ZrFePd$_4$ (F$\bar{4}$3m) was studied in EAM (force field), where its bulk modulus B equals 206 GPa.

a (100)-oriented Sc$_3$SiN surface (P4/mbm) (9.1 Å slab) was studied in PET-OMAD-S (machine-learned potential), where its γ$_{surf}$ equals 1.34 J/m2.